Calculations on Mg$_2$Ag$_3$SbO$_6$ (space group P3$_1$12) with r²SCAN (remark: signs depend on the cell's orientation) yield a frequency-doubling coefficient d$_{22}$ of 0.01 pm/V.
With r²SCAN, we obtain for GeF$_2$ (germanium difluoride) (space group P2$_1$2$_1$2$_1$) (remark: signs depend on the cell's orientation) a frequency-doubling coefficient d$_{14}$ of -0.24 pm/V.
With r²SCAN, we obtain for BaCa(CO3)2 (space group P321) (remark: signs depend on the cell's orientation) a frequency-doubling coefficient d$_{11}$ of -0.60 pm/V.
With r²SCAN, we obtain for BOF (boron oxyfluoride) (space group Cm) (remark: signs depend on the cell's orientation) a frequency-doubling coefficient d$_{32}$ of -0.91 pm/V, a frequency-doubling coefficient d$_{12}$ of -0.77 pm/V, a frequency-doubling coefficient d$_{11}$ of 0.43 pm/V, a frequency-doubling coefficient d$_{13}$ of 0.39 pm/V, a frequency-doubling coefficient d$_{33}$ of 0.23 pm/V and a frequency-doubling coefficient d$_{31}$ of 0.22 pm/V.